formula & space group & case & theory & remark & result \\
\hline
enargite Cu3AsS4 & - & - & HISS & - & density of states within about 0.4 eV of the Fermi level 0.000 states/eV per atom \\
calcium platinum phosphide (CaPt3P) & Pm, No. 6 & - & DFT-HSE06 & - & density of states within about 0.4 eV of the Fermi level 0.382 states/eV per atom \\
intermetallic Mg5Zn4Al4 & P-1, No. 2 & neutral V_{Mg} (4-fold site), 26-atom supercell & DFT-HSE06 & - & density of states within about 0.4 eV of the Fermi level 0.332 states/eV per atom \\
MgLa2NbO6 & R-3 & N substituting for O, 1 in 18 & HSE03+SOC & - & density of states within about 0.4 eV of the Fermi level 0.118 states/eV per atom \\
tantalum tin selenide (Ta2Sn3Se10) & P-1, No. 2 & neutral Se_{Sn} (site 2 of 2), 30-atom supercell & r²SCAN+D3(BJ) & - & density of states within about 0.4 eV of the Fermi level 0.227 states/eV per atom \\
Zr5Ga2Sb & Fmmm & neutral Ga-on-Zr antisite (11-fold site), 32-atom cell & vdW-DF2 & - & density of states within about 0.4 eV of the Fermi level 1.046 states/eV per atom \\
Yb4Rh7Sb6 & Im-3m & In substituting for Sb, 1 in 24 & r²SCAN+rVV10 & - & density of states within about 0.4 eV of the Fermi level 3.667 states/eV per atom \\
intermetallic La3IrIn3Sn2 & P-62m, No. 189 & - & r²SCAN+SOC & - & density of states within about 0.4 eV of the Fermi level 0.371 states/eV per atom \\
ordered Hf0.5Zr0.5Cu3 & Pmm2, No. 25 & neutral V_{Cu} (site 3 of 4), 32-atom supercell & HSEsol & - & density of states within about 0.4 eV of the Fermi level 0.419 states/eV per atom \\
VFeNiZn3 & I4/mmm & - & PBEsol+SOC & doubtful & density of states within about 0.4 eV of the Fermi level 0.814 states/eV per atom; largest spin moment on one atom 2.365 μB; largest orbital moment on one atom, in size 0.068 μB \\
intermetallic NbV2Ga2 & P4/mbm, No. 127 & - & DFT (LDA) & - & density of states within about 0.4 eV of the Fermi level 0.623 states/eV per atom \\
intermetallic Ag3Al4 & R3m, No. 160 & Ga_{Al} (site 4 of 4), 1-in-16 replacement & DFT-PBEsol & doubtful & density of states within about 0.4 eV of the Fermi level 0.287 states/eV per atom \\
titanium aluminum nitride (Ti6Al2N) & Fm-3m, No. 225 & - & DFT-r2SCAN & - & density of states within about 0.4 eV of the Fermi level 1.011 states/eV per atom \\
ordered CoGe0.625Si0.375 & R3, No. 146 & neutral Si_{Ge} (site 3 of 3), 32-atom supercell & DFT-r2SCAN & - & density of states within about 0.4 eV of the Fermi level 0.514 states/eV per atom \\
Pd4Ag5Sn3 & P3m1 & - & DFT-r2SCAN & - & density of states within about 0.4 eV of the Fermi level 0.349 states/eV per atom \\
zirconium titanium carbide (Zr6TiC7) & C2/m, No. 12 & Sc_{Zr} (site 1 of 3), 1-in-18 replacement & DFT-PBEsol & - & density of states within about 0.4 eV of the Fermi level 0.177 states/eV per atom \\
calcium aluminum silicide (CaAlSi) & I4_1md, No. 109 & Ga_{Si}, 1-in-10 replacement & optB88-vdW & - & density of states within about 0.4 eV of the Fermi level 0.383 states/eV per atom \\
strontium ruthenium cobalt germanide (Sr2RuCo3Ge4) & C222, No. 21 & Al_{Ge} (next to 4 Co), 1-in-12 replacement & DFT-HSE06 & - & density of states within about 0.4 eV of the Fermi level 0.312 states/eV per atom \\
intermetallic WPt2 & Immm, No. 71 & Cd_{W}, 1-in-9 replacement & DFT-HSE06 & - & density of states within about 0.4 eV of the Fermi level 0.406 states/eV per atom \\
intermetallic Ir3Cu & C2/m, No. 12 & neutral C_{i}, 36-atom supercell & DFT-PBEsol & - & density of states within about 0.4 eV of the Fermi level 0.856 states/eV per atom \\
lanthanum silver copper germanide (La2AgCu4Ge3) & P-4m2, No. 115 & neutral V_{Ge} (5-fold site), 30-atom supercell & DFT-r2SCAN & - & density of states within about 0.4 eV of the Fermi level 0.394 states/eV per atom \\
intermetallic CoNiCu2 & P3m1, No. 156 & neutral V_{Ni}, 36-atom supercell & DFT-PBEsol & - & density of states within about 0.4 eV of the Fermi level 0.868 states/eV per atom; spin polarisation near the Fermi level -55.97 %; largest spin moment on one atom 1.725 μB \\
intermetallic Ti2Rh3Cu & P-3m1, No. 164 & neutral Ti_{Cu}, 36-atom supercell & DFT-r2SCAN & - & density of states within about 0.4 eV of the Fermi level 0.663 states/eV per atom \\
TiMo3Se7Te & P1, No. 1 & - & rVV10 & - & density of states within about 0.4 eV of the Fermi level 0.440 states/eV per atom \\